## Fr2KI3 (P-3m1)
DFT (r2SCAN) results
formation enthalpy: -1.8 eV atom⁻¹

## PtSnO4 (C2/m)
optB86b-vdW results
remark: doubtful: it includes the strain energy of another functional's geometry
formation enthalpy: -1.2 eV atom⁻¹

## Rh2Ti (Pnma)
DFT (r2SCAN) results
formation enthalpy: -0.8 eV atom⁻¹

## Mg4As3P5 (P1)
vdW-DF-cx results
remark: doubtful: it includes the strain energy of another functional's geometry
formation enthalpy: -0.3 eV atom⁻¹

## Ni7Pt3 (Pmm2)
DFT (PBEsol) results
formation enthalpy: 0.0 eV atom⁻¹
observed: Pt0.3Ni0.7 (alloy, Fm-3m): formation enthalpy -7.811 kJ/mol (298 K, solid solution, from solid Pt and Ni)

## Zr2N2Te (P63/mmc)
DFT (r2SCAN) results
formation enthalpy: -1.7 eV atom⁻¹

## Sc3SiTe2 (C2/m)
SG4 results
remark: doubtful: it includes the strain energy of another functional's geometry
formation enthalpy: -1.1 eV atom⁻¹

## MgZr2Rh (P4mm)
DFT (r2SCAN) results
formation enthalpy: -0.4 eV atom⁻¹